Calculated properties

Crystal  Symmetry  System  Functional  Lowest q = 0 optical phonon frequency ν_opt (minus sign if imaginary) [cm^-1]
B2 CoFe  Pm-3m  -2% uniaxial strain along [110]  MEAM (force field)  279.2
InGa3O6  R3  +2.4% uniaxial strain along [0001]  GFN1-xTB (tight binding)  76.15
ZnGa6SiN8  P-42m  -  PBEsol  141.4
AsCl₃ (arsenic(III) chloride)  -  two-dimensional (2D) nanosheet  PBEsol  -115.7